Computed values

Within PBEsol ΔSCF on r²SCAN+rVV10 geometries, a surface Ti atom (bonded to 7 Si, and to F of the adsorbate; level with the adsorbate-free surface's top heavy atom) beside intact adsorbed SiF4 on bare C54-TiSi2(001) (coverage 0.64 per nm²) (remark: its lab check passed, but had no case like this; the thin slab distorts; the surface is metastable, as it has a lower form; its calibration, in a metal, may not carry over; a bond of the surface opens) is found to have a BE(Ti 2p3/2) relative to the Fermi edge with single-line experimental calibration of 454.09 eV. Within RPBE ΔSCF on r²SCAN+rVV10 geometries, a surface Ti atom (bonded to 5 N, and to N of the adsorbate; 0.1 Å below the adsorbate-free surface's top heavy atom) beside intact adsorbed imidazole on pristine TiN (100) facet (coverage 0.86 per nm²) (remark: its lab check passed, but had no case like this; its calibration, in a metal, may not carry over; the hole is probably overscreened in this small cell) is found to have a BE(Ti 2p3/2) relative to the Fermi edge with single-line experimental calibration of 454.88 eV. Within r²SCAN ΔSCF on r²SCAN+rVV10 geometries, fluorinated anatase TiO2(001), with 4.7 terminal F per nm² (remark: its lab check passed, but had no case like this; the real surface's full reconstruction is left out; its calibration, in a metal, may not carry over) is found to have an EB(Ti 2p3/2) (interior site ~5 Å deep, E_vac = 0, calibrated to one experimental line) of 464.37 eV.